Compound, Space group, Functional, Result
FrY(BH4)4, I4_1/a, r2SCAN, mean Bader basin volume (Fr) 45.7 Å³; mean Bader basin volume (Y) 13.6 Å³; mean Bader basin volume (B) 4.0 Å³; mean Bader basin volume (H) 11.3 Å³
B2AsP, P-4m2, r2SCAN, mean Bader basin volume (B) 7.6 Å³; mean Bader basin volume (As) 18.0 Å³; mean Bader basin volume (P) 17.3 Å³
Fr2ScTe3, Cmcm, r2SCAN+rVV10, mean Bader basin volume (Fr) 46.5 Å³; mean Bader basin volume (Sc) 12.8 Å³; mean Bader basin volume (Te) 53.0 Å³
Zr2IrAl3, R-3m, r2SCAN, mean Bader basin volume (Zr) 15.7 Å³; mean Bader basin volume (Ir) 32.7 Å³; mean Bader basin volume (Al) 12.7 Å³
Ca4PuS5, I4/mmm, r2SCAN, mean Bader basin volume (Ca) 13.3 Å³; mean Bader basin volume (Pu) 21.8 Å³; mean Bader basin volume (S) 31.2 Å³
Mn2AmCmO6, Pmn2_1, r2SCAN+U, mean Bader basin volume (Mn) 7.7 Å³; mean Bader basin volume (Am) 16.7 Å³; mean Bader basin volume (Cm) 16.3 Å³; mean Bader basin volume (O) 11.9 Å³
YHPo, P-6m2, r2SCAN, mean Bader basin volume (Y) 15.6 Å³; mean Bader basin volume (H) 9.2 Å³; mean Bader basin volume (Po) 37.8 Å³
Ni5O4(AsO4)2, C2, r2SCAN+U, mean Bader basin volume (Ni) 7.9 Å³; mean Bader basin volume (As) 7.7 Å³; mean Bader basin volume (O) 12.3 Å³
Ag2Au8Sn, C2/m, r2SCAN, mean Bader basin volume (Ag) 15.6 Å³; mean Bader basin volume (Au) 18.7 Å³; mean Bader basin volume (Sn) 16.7 Å³
RbCdIn2Br5, I4/mcm, r2SCAN+rVV10, mean Bader basin volume (Rb) 27.4 Å³; mean Bader basin volume (Cd) 20.0 Å³; mean Bader basin volume (In) 28.3 Å³; mean Bader basin volume (Br) 36.3 Å³
Cs3La(AsO4)2, P-3m1, r2SCAN, mean Bader basin volume (Cs) 35.0 Å³; mean Bader basin volume (La) 18.9 Å³; mean Bader basin volume (As) 7.7 Å³; mean Bader basin volume (O) 18.0 Å³
K3Ce2NpSe6, C2/m, r2SCAN+rVV10, mean Bader basin volume (K) 21.6 Å³; mean Bader basin volume (Ce) 21.5 Å³; mean Bader basin volume (Np) 22.5 Å³; mean Bader basin volume (Se) 39.9 Å³